Calculated properties

- otherwise H-covered GaN(0001), reaction CH3* + H* → CH4(g) (recombinative desorption) at two neighbouring top atoms (Sc-CH3 and Ga-H), H on three top atoms in four, 1.05 nm² cell: r2SCAN+rVV10 zero-point energy correction to the activation energy -0.05 eV, ZPE correction to the reaction energy, with separated products as the final state 0.08 eV
- gas-phase dissociative electron attachment e⁻ + Si(nPr)(OMe)3 → Si(OMe)3⁻ + nPr: ωB97M-V//ωB97X-D3(BJ) (remark: not checked against measurements) thermochemical threshold E$_{th}$(0 K) 2.54 eV
- cubic Mo (Im$\bar{3}$m, no. 229), freestanding (100) thin film (t = 0.63 nm), 4 atomic layers, with 10.1 Cl atoms/nm² adsorbed in an ordered layer on the top face, 300 K, current along [011]: r2SCAN (remark: not checked against measurements; the adsorbed atoms are so close that they probably repel and overlap; for the clean film: magnetic here, unlike the bulk, perhaps spuriously; for the clean film: functionals differ widely on its moments) ballistic conductance normalized to the clean-film value in the same crystallographic direction 0.593
- amorphous InGaZnO4, In atom (with a share of the trapped electrons; neighbours O at 2.13, 2.15, 2.17 and 2.22 Å; nearest metal Ga at 2.74 Å; 5.53 Å from the defect) at interstitial H (charge -1; as a hydroxyl; nearest metals Ga at 2.5 Å, Ga at 2.7 Å, In at 2.7 Å, Zn at 2.7 Å and Ga at 2.8 Å): r2SCAN ΔSCF (remark: not checked against measurements; a learned potential made the glass; it may ionize in a larger cell; metals trap two of the electrons, and in HSE06 such forms are almost never as stable as charge +1; includes a lasting rearrangement of the glass; without the cell's charged background, about 0.2 eV higher per unit of positive charge) In 3d binding energy relative to the average for indium in the defect-free film -0.51 eV
- bare Mo(110) vs. a-InGaZnO$_{4}$ (6.9 OH/nm²), initial uptake of MoO2Cl2 after the inhibitor (dimethylamino)trimethylsilane (100 Pa; a full layer wherever it stays), precursor at 10 Pa: transition-state theory on optB88-vdW//r2SCAN+rVV10 (no better than guessing on published processes) (remark: r2SCAN+rVV10 missed its lab check on sticking probabilities; first steps on ideal surfaces, not a film's selectivity; one patch of a glass that a learned potential made; the slab has a lower form; this approach missed its lab check on selectivity; uptake on InGaZnO4 may be too low; uptake on Mo(110) may be too high) base-10 logarithm of the uptake rate on Mo(110) relative to InGaZnO$_{4}$ at 250 °C 23.5, base-10 logarithm of the uptake rate on Mo(110) relative to InGaZnO$_{4}$ at 400 °C 19.7
- hydroxylated monoclinic HfO$_{2}$($\bar{1}$11) with 2.3 terminal and 2.3 bridging OH/nm², reaction O-H* + MoOCl4 → O-MoOCl3* + HCl (first ligand exchange), 1.31 nm² cell: ωB97M-V//r2SCAN+rVV10 (remark: not checked against measurements) energy change on going from the separated reactants to the separated products -1.92 eV, reaction energy for the lowest-energy site found, between separated reactants and separated products -2.09 eV, product-complex energy relative to the separated reactants (products adsorbed, not yet desorbed) -2.34 eV, desorption energy of the gaseous product 0.43 eV
- the gas-phase reaction GeH3Br → GeH2 + HBr: transition-state theory on r2SCAN-D4//ωB97M-V (remark: not checked against measurements; the saddle lies below the separated products) common logarithm of the unimolecular rate coefficient in the high-pressure limit (s⁻¹), 200 °C -8.9, common logarithm of the unimolecular rate coefficient in the high-pressure limit (s⁻¹), 300 °C -4.4, common logarithm of the unimolecular rate coefficient in the high-pressure limit (s⁻¹), 400 °C -1.2
- α-quartz SiO$_{2}$, Cu on the Si site, charge -1, spin 1, about C2 symmetry, nucleus: Si with 4 O at 1.60 to 1.62 Å, 5.91 Å from the atom with the most spin, mean of 2 alike: PBEsol on HSE06 geometries N↑ − N↓ in the atom's Voronoi cell 0.001 electrons